First-principles data

Formula & Symmetry & Functional & Bulk modulus B [GPa] & experimental value \\
\hline
monoclinic V2CP2 & C2/m & rVV10 & 160 & - \\
KNaCa2Br6 & R3 & MACE-MPA-0+D3(BJ) (machine-learned potential) & 22 & - \\
rhombohedral LaInSe2 & R-3m & PET-OMat-S (machine-learned potential) & 33 & - \\
Y2Zn & I4/mcm & MACE-MPA-0 (machine-learned potential) & 43 & - \\
La2LuAlS6 & R3 & DFT (PBEsol) & 57 & - \\
tetragonal TiRuCoP2 & I-4m2 & PET-OMat-S (machine-learned potential) & 190 & - \\
monoclinic ordered SrSb0.5As2.5 & Cm & SevenNet-l3i5 (machine-learned potential) & 31 & - \\
tetragonal Ca4AsS2Cl & I4/mmm & PET-MAD-S 1.6 (machine-learned potential) & 48 & - \\
orthorhombic MnFe2Pb3 & Cmmm & PET-OMat-S (machine-learned potential) & 48 & - \\
monoclinic ordered SrHf0.5Zr0.5P2 & P2/m & DFT (r2SCAN) & 82 & - \\
rhombohedral LaIrAs2 & R-3m & DFT (PBEsol) & 127 & - \\
tetragonal CaMgS2 & P4/mmm & DFT (PBEsol) & 68 & - \\
cubic CoPt3Si8 & Pm-3m & DFT (PBEsol) & 175 & - \\
tetragonal CaRhNiSi2 & I-4m2 & DFT (PBEsol) & 124 & - \\
trigonal Ba3Se2Te & P-3m1 & PET-OMAD-S (machine-learned potential) & 35 & - \\
rock-salt LaP & Fm-3m & PET-OMAD-S (machine-learned potential) & 65 & bulk modulus 67 GPa \\
ZrHf2W & P4/mmm & DFT (PBEsol) & 127 & - \\
PdAg2I6 & P-31m & WC & 46 & - \\
monoclinic Y2Si2Se7 & C2/m & DFT (PBEsol) & 40 & - \\
TaNbAu10 & C2/m & DFT (PBEsol) & 182 & - \\
monoclinic In10PN & P2/m & DFT (r2SCAN) & 45 & - \\
cubic CuAl3 & Pm-3n & DFT (r2SCAN) & 101 & - \\
tetragonal IrAlCu2 & P4mm & DFT (PBEsol) & 194 & - \\
monoclinic ordered Al0.5In1.5SiS & C2 & PET-MAD-S 1.6 (machine-learned potential) & 58 & - \\